Simulation summary

| compound | case | method | remark | d_min(O–Hf) [angstrom] | longest O–Hf bond length [angstrom] | bond length between surface O and adsorbate Zr [angstrom] |
|---|---|---|---|---|---|---|
| hydroxylated monoclinic HfO2(-111) surface (2.3 terminal OH/nm², 2.3 bridging OH/nm²) | surface O atom (bonded to 3 Hf, and to Zr of the adsorbate; 1.1 Å below the adsorbate-free surface's top heavy atom) beside intact adsorbed Zr(NMe2)4, coverage 0.76 per nm² | r2SCAN+rVV10 | at best metastable, as a reacted form is lower | 2.19 | 2.29 | 2.27 |